GaP, Ge substitutional on Ga, under the most favourable growth conditions for the dopant, Δμ_Ge = -0.05 eV and Δμ_Ga = -1.05 eV relative to the elemental phases; r2SCAN with HSE06 band edges (remark: not checked against measurements); formation energy in the +1 charge state with the Fermi level at the valence band maximum -0.79 eV; formation energy in the -1 charge state with the Fermi level at the valence band maximum 3.31 eV; formation energy with the Fermi level at midgap 0.34 eV
monoclinic HfO2 (space group P21/c, monoclinic), B substitutional on O, Wyckoff 4e, first shell of 3 Hf + 1 O, mean neighbour distance 2.19 Å, atoms exchanged with the pure elements; HSE06 (remark: not checked against measurements); formation energy in the +3 charge state with the Fermi level at the valence band maximum -2.62 eV; formation energy in the +1 charge state with the Fermi level at the valence band maximum 4.75 eV; formation energy in the 0 charge state with the Fermi level at the valence band maximum 9.25 eV; formation energy in the -1 charge state with the Fermi level at the valence band maximum 13.77 eV; formation energy in the -3 charge state with the Fermi level at the valence band maximum 23.42 eV